Computed values

1. Sc2RuSi (Fm-3m): phonons alone in r2SCAN, at 300 K mean free path of conduction electrons at 300 K with the r2SCAN meta-GGA 5.0 nm
2. Ho2Cu2GaSi (P3m1): phonons alone in r2SCAN, at 300 K mean free path of conduction electrons at 300 K with the r2SCAN meta-GGA 6.2 nm
3. Y₂B₂Cl (P6₃/mmc): phonons alone in r2SCAN, at 300 K mean free path of conduction electrons at 300 K with the r2SCAN meta-GGA 11.1 nm
4. BaIn₂Ga₂ (I4/mmm): phonons alone in r2SCAN, at 300 K mean free path of conduction electrons at 300 K with the r2SCAN meta-GGA 14.9 nm
5. NaRe₂O₆ (Fm-3m): phonons alone in r2SCAN, at 300 K mean free path of conduction electrons at 300 K with the r2SCAN meta-GGA 22.1 nm
6. CsScPd₅Te₂ (P4/mmm): phonons alone in r2SCAN, at 300 K mean free path of conduction electrons at 300 K with the r2SCAN meta-GGA 6.1 nm
7. SrPtCd (P-62m): phonons alone in r2SCAN, at 300 K mean free path of conduction electrons at 300 K with the r2SCAN meta-GGA 17.3 nm
8. cubic BaNbO₃: phonons alone in r2SCAN, at 300 K mean free path of conduction electrons at 300 K with the r2SCAN meta-GGA 16.0 nm
9. Mg2Pt5Zn3 (Pmmm): phonons alone in r2SCAN, at 300 K mean free path of conduction electrons at 300 K with the r2SCAN meta-GGA 34.4 nm
10. KGa₂Al₂ (I4/mmm): phonons alone in r2SCAN, at 300 K mean free path of conduction electrons at 300 K with the r2SCAN meta-GGA 15.6 nm
11. ScNiAl4 (Cmcm): phonons alone in r2SCAN, at 300 K mean free path of conduction electrons at 300 K with the r2SCAN meta-GGA 10.2 nm
12. SrPtAs (P6₃/mmc): phonons alone in r2SCAN, at 300 K mean free path of conduction electrons at 300 K with the r2SCAN meta-GGA 3.2 nm
13. LuCu₂Si₂ (I4/mmm): phonons alone in r2SCAN, at 300 K mean free path of conduction electrons at 300 K with the r2SCAN meta-GGA 19.4 nm
14. cubic Laves phase LaRh₂: phonons alone in r2SCAN, at 300 K mean free path of conduction electrons at 300 K with the r2SCAN meta-GGA 6.8 nm
15. Li₂MgSn (Fm-3m): phonons alone in r2SCAN, at 300 K mean free path of conduction electrons at 300 K with the r2SCAN meta-GGA 11.9 nm
16. rock-salt YAs (Fm-3m): phonons alone in r2SCAN, at 300 K mean free path of conduction electrons at 300 K with the r2SCAN meta-GGA 30.5 nm
17. YbGaAl (P6₃mc): phonons alone in r2SCAN, at 300 K mean free path of conduction electrons at 300 K with the r2SCAN meta-GGA 24.3 nm
18. LiYCu2Ga2 (Cmmm): phonons alone in r2SCAN, at 300 K mean free path of conduction electrons at 300 K with the r2SCAN meta-GGA 6.8 nm
19. NiPtInSb (P3m1): phonons alone in r2SCAN, at 300 K mean free path of conduction electrons at 300 K with the r2SCAN meta-GGA 12.8 nm
20. Ni5Be4Si3 (R-3m): phonons alone in r2SCAN, at 300 K mean free path of conduction electrons at 300 K with the r2SCAN meta-GGA 22.3 nm
21. PbNbS₂ (P-6m2): phonons alone in r2SCAN, at 300 K mean free path of conduction electrons at 300 K with the r2SCAN meta-GGA 13.9 nm
22. KCu₄Se₃ (P4/mmm): phonons alone in r2SCAN, at 300 K mean free path of conduction electrons at 300 K with the r2SCAN meta-GGA 4.3 nm
23. Th₂Ag (I4/mcm): phonons alone in r2SCAN, at 300 K mean free path of conduction electrons at 300 K with the r2SCAN meta-GGA 2.5 nm
24. ordered Hf₀.₅Ti₀.₅B₂ (P6/mmm): phonons alone in r2SCAN, at 300 K mean free path of conduction electrons at 300 K with the r2SCAN meta-GGA 40.7 nm
25. KSnC₃Sb (P-3m1): phonons alone in r2SCAN, at 300 K mean free path of conduction electrons at 300 K with the r2SCAN meta-GGA 32.5 nm
26. CaNiGeH (P4/nmm): phonons alone in r2SCAN, at 300 K mean free path of conduction electrons at 300 K with the r2SCAN meta-GGA 6.9 nm
27. LuPd₂Au (P4/mmm): phonons alone in r2SCAN, at 300 K mean free path of conduction electrons at 300 K with the r2SCAN meta-GGA 57.7 nm
28. Rh2ZnIn (Fm-3m): phonons alone in r2SCAN, at 300 K mean free path of conduction electrons at 300 K with the r2SCAN meta-GGA 39.5 nm
29. ThIrSn (P-62m): phonons alone in r2SCAN, at 300 K mean free path of conduction electrons at 300 K with the r2SCAN meta-GGA 11.7 nm
30. LaCuZn₄ (P-6m2): phonons alone in r2SCAN, at 300 K mean free path of conduction electrons at 300 K with the r2SCAN meta-GGA 6.6 nm
31. LaAlSi₂ (P-3m1): phonons alone in r2SCAN, at 300 K mean free path of conduction electrons at 300 K with the r2SCAN meta-GGA 9.0 nm
32. CaNiCu₄ (P-6m2): phonons alone in r2SCAN, at 300 K mean free path of conduction electrons at 300 K with the r2SCAN meta-GGA 19.8 nm